DFT results

hydroxylated monoclinic HfO2(-111), with 2.3 terminal OH and 2.3 bridging OH per nm², reaction (O)2Hf(C5H5)(NMe2)* + H2O → (O)2Hf(C5H5)(OH)* + HNMe2 (co-reactant's ligand exchange; following O-H* + HfCp(NMe2)3 → O-Hf(C5H5)(NMe2)2* + HNMe2 and then O-H* + O-Hf(C5H5)(NMe2)2* → (O)2Hf(C5H5)(NMe2)* + HNMe2; the grafted Hf is bonded to three O of the surface), 1.31 nm² cell by RPBE//r2SCAN+rVV10 (remark: not checked against measurements) → adsorption energy before reaction (negative if bound) -0.57 eV, net reaction energy including product desorption, from separated reactants to separated products -1.48 eV, reaction energy from separated reactants to separated products, best site found -1.38 eV, pre-desorption reaction energy, from separated reactants to adsorbed products -1.42 eV, energy cost of desorbing the gaseous product from the surface -0.06 eV